DFT results

When Zn3BeGe2AsP3Se2 (Pmm2) (temperature: 300) is calculated with Boltzmann equation in PET-MAD, on a structure that the potential relaxed and DFT didn't, the share of the lattice thermal conductivity that is tunnelling between modes at 300 K by the Boltzmann equation in a learned potential is 0.44 %, the share of the heat-carrying phonons' scattering that is by four-phonon collisions at 300 K by the Boltzmann equation in a learned potential is 7.7 %, the free path beyond which half of the heat is carried at 300 K by the Boltzmann equation in a learned potential is 193.0 nm, the lattice thermal conductivity along a at 300 K by the Boltzmann equation in a learned potential is 26.15 W/(m K), the lattice thermal conductivity along b at 300 K by the Boltzmann equation in a learned potential is 26.39 W/(m K) and the lattice thermal conductivity along c at 300 K by the Boltzmann equation in a learned potential is 14.92 W/(m K).
When OsGa2 intermetallic (Fddd) (temperature: 300) is calculated with Boltzmann equation in PET-MAD, on a structure that the potential relaxed and DFT didn't, the share of the lattice thermal conductivity that is tunnelling between modes at 300 K by the Boltzmann equation in a learned potential is 3.00 %, the share of the heat-carrying phonons' scattering that is by four-phonon collisions at 300 K by the Boltzmann equation in a learned potential is 7.0 %, the free path beyond which half of the heat is carried at 300 K by the Boltzmann equation in a learned potential is 26.1 nm, the lattice thermal conductivity along a at 300 K by the Boltzmann equation in a learned potential is 6.90 W/(m K), the lattice thermal conductivity along b at 300 K by the Boltzmann equation in a learned potential is 8.00 W/(m K) and the lattice thermal conductivity along c at 300 K by the Boltzmann equation in a learned potential is 10.08 W/(m K).
We ran Boltzmann equation in PET-MAD, on a structure that the potential relaxed and DFT didn't on the calcium tin nitride CaSn2N2 (R-3m) (temperature: 300) and found that its share of the lattice thermal conductivity that is tunnelling between modes at 300 K by the Boltzmann equation in a learned potential is 1.65 %, its share of the heat-carrying phonons' scattering that is by four-phonon collisions at 300 K by the Boltzmann equation in a learned potential is 5.1 %, its free path beyond which half of the heat is carried at 300 K by the Boltzmann equation in a learned potential is 26.1 nm, its lattice thermal conductivity along a at 300 K by the Boltzmann equation in a learned potential is 12.07 W/(m K), its lattice thermal conductivity along b at 300 K by the Boltzmann equation in a learned potential is 12.07 W/(m K) and its lattice thermal conductivity along c at 300 K by the Boltzmann equation in a learned potential is 3.80 W/(m K).
When the silver barium telluride Ag2Ba3Te7 (P6_3/mcm) (temperature: 300) is calculated with Boltzmann equation in PET-MAD, on a structure that the potential relaxed and DFT didn't, the share of the lattice thermal conductivity that is tunnelling between modes at 300 K by the Boltzmann equation in a learned potential is 39.82 %, the share of the heat-carrying phonons' scattering that is by four-phonon collisions at 300 K by the Boltzmann equation in a learned potential is 14.6 %, the free path beyond which half of the heat is carried at 300 K by the Boltzmann equation in a learned potential is 11.5 nm, the lattice thermal conductivity along a at 300 K by the Boltzmann equation in a learned potential is 0.36 W/(m K), the lattice thermal conductivity along b at 300 K by the Boltzmann equation in a learned potential is 0.36 W/(m K) and the lattice thermal conductivity along c at 300 K by the Boltzmann equation in a learned potential is 0.59 W/(m K).